Compound; Space group; Functional; Remark; Volume [A^3/atom]
MoCs₂Br₅; P4/mmm; r²SCAN; not the ground state; 40